First-principles data

At the MACE-MPA-0 (machine-learned potential) level, a substitutional In impurity at the Zn site in C15 HfZn₂ in Fd-3m, No. 227 (1 out of 16) shows an energy of substitution of 0.37 eV.
At the SevenNet-l3i5 (machine-learned potential) level, a substitutional O impurity at the Cl site in Cu₃TeS₃Cl in R3m, No. 160 (doped at 1 in 4, biaxially strained by +0.8% in the (0001) plane) shows an energy of substitution of 0.32 eV.
At the DFT (PBE) level, a substitutional Pb impurity at the Ga site in Cu₂InGaO₄ in P-3m1, No. 164 (1 out of 4) shows an energy of substitution of 2.39 eV.
At the PET-OMat-S (machine-learned potential) level, a substitutional Li impurity at the Mg site (site 1 of 2) in Mg₂TiGeO₆ in R3, No. 146 (1 out of 8) shows an energy of substitution of 2.74 eV.
According to r2SCAN meta-GGA, a substitutional Ti impurity at the Zr site (6-fold site) in η-Zr₄Ru₂N (1 out of 16) has an energy of substitution of -0.36 eV.
According to MACE-MPA-0 (machine-learned potential), a substitutional Mg impurity at the In site in a sheet of InGaSSe (1 out of 9) has an energy of substitution of -0.63 eV.
According to DFT (PBEsol), a substitutional Ti impurity at the Ga site in chalcopyrite AgGaTe₂ (1 out of 8) has an energy of substitution of 0.12 eV.
At the DFT (PBE) level, C substituting for N (site 1 of 2) in Sc2InN3 in Immm (1 in 15) shows an energy of substitution of 3.45 eV.
According to DFT (PBE), a substitutional Ga impurity at the Si site in Zr₂SnSiO₈ in I-4m2, No. 119 (1 out of 4) has an energy of substitution of 5.27 eV.
According to DFT (PBEsol), Si substituting for Sn in SrAlSnH in P3m1 (1 in 9) has an energy of substitution of 0.18 eV.
According to DFT (PBE), a substitutional Ga impurity at the Si site (next to 2 Ge and 2 Si) in Si₂CGe in Pmm2, No. 25 (1 out of 16) has an energy of substitution of -0.18 eV.
At the vdW-DF-cx level, a substitutional As impurity at the S site in WSTe in P-6m2, No. 187 (1 out of 8) (remark: doubtful: it includes the strain energy of another functional's geometry) shows an energy of substitution of 1.79 eV.
At the PET-MAD-S 1.6 (machine-learned potential) level, a substitutional Ge impurity at the C site in Hf₄CN₃ in Pm-3m, No. 221 (1 out of 4) shows an energy of substitution of 4.03 eV.
At the DFT (PBEsol) level, a substitutional B impurity at the Si site (site 3 of 6) in Si₆Ge₅Sn in P3m1, No. 156 (1 out of 18) shows an energy of substitution of 0.75 eV.
At the DFT (PBE) level, a substitutional F impurity at the O site (site 2 of 3) in MnAlO₃ in P-1, No. 2 (1 out of 18) shows an energy of substitution of -0.33 eV.
According to DFT (PBE), a substitutional N impurity at the S site (next to 2 Zn) in MgCd₂ZnS₂O₂ in Amm2, No. 38 (1 out of 8) has an energy of substitution of 4.05 eV.
According to DFT (PBE), Bi substituting for Ge (next to 6 Li) in Li2SrHfGe2 in P-62m (1 in 12) has an energy of substitution of -0.22 eV.
According to RPBE, a substitutional Hf impurity at the Ti site (6-fold site) in BaSrTi₂O₆ in P4mm, No. 99 (1 out of 6) (remark: doubtful: it includes the strain energy of another functional's geometry) has an energy of substitution of -1.28 eV.
According to SevenNet-0 (machine-learned potential), a substitutional Bi impurity at the S site (site 1 of 4) in HgMg₄ZnS₄Se₂ in Cm, No. 8 (1 out of 8) has an energy of substitution of 2.51 eV.
According to MACE-MPA-0 (machine-learned potential), a substitutional Cd impurity at the Sn site (site 2 of 2) in Ag₃Zn₃Sn₂ in Pmm2, No. 25 (1 out of 8) (remark: doubtful: it relaxed to a cell whose proportions differ from the given one's by over 8%) has an energy of substitution of -0.27 eV.
According to rev-vdW-DF2, Fe substituting for V in HfVTe4 in P2/m (1 in 4) has an energy of substitution of 1.10 eV.
According to DFT (PBE), a substitutional Ba impurity at the Sr site in SrGa₂ in P6/mmm, No. 191 (1 out of 8) has an energy of substitution of 0.09 eV.
At the DFT (PBE) level, a substitutional Cu impurity at the Ru site in MoRu in P-6m2, No. 187 (1 out of 18) shows an energy of substitution of 0.48 eV.
According to DFT-LDA, Cl substituting for Se (site 1 of 2) in Sn3S2Se4 in P-3m1 (1 in 16) has an energy of substitution of -1.05 eV.